At the PET-OMAD-S (machine-learned potential) level, CaZn<sub>2</sub>In (#225) shows a lowest optical phonon frequency at Γ (imaginary shown as negative) of 116.1 cm^-1.
At the SevenNet-l3i5 (machine-learned potential) level, PdInO<sub>2</sub> (#194) (remark: without LO-TO splitting) shows a top zone-centre optical mode of 677 cm^-1.
At the optPBE-vdW level, Cu2MnZrSe4 (Fmm2) shows a net magnetic moment μ of 0.00 Bohr magnetons per atom.
According to PET-OMAD-S (machine-learned potential), Al<sub>4</sub>P<sub>2</sub>AsSb (#121) has an average volume per atom of 23.0 A^3/atom.
At the hybrid DFT (HSE06) level, Ge (#96) (+3% equibiaxial strain in (001), other strain components zero) shows a mean nearest-neighbor separation of 2.522 Å, a minimum first-shell coordination distance d<sub>min</sub> of Ge of 2.522 Å and a maximum first-shell bond length around germanium of 2.549 Å.
At the DFT (r2SCAN) level, Ba<sub>2</sub>RuTaO<sub>6</sub> (#225) shows a lowest optical phonon frequency at Γ (imaginary shown as negative) of 123.4 cm^-1.
At the r2SCAN+D3(BJ) level, Li<sub>2</sub>HfCl<sub>6</sub> (#148) (-1% axial strain in the [11-20] direction) shows an E(ε) − E(0) of 0.334 meV per atom and a uniaxial tensile stress (negative in compression) of -0.486 GPa.
According to HSE12s, Mn<sub>2</sub>N (#194) (+3.6% equibiaxial strain in (0001), other strain components zero) has a calculated bandgap of 0.00 eV.